Simulation summary

Q: What does DFT-r2SCAN give for orthorhombic Fe<sub>14</sub>MnV (space group Cmmm)?
A: The density of states at the Fermi level is 0.64 per eV per atom.

Task: estimate the DFT-r2SCAN result for Ca2IrPd3Sb4 (space group P-4m2).
Answer: density of states at the Fermi level 0.57 per eV per atom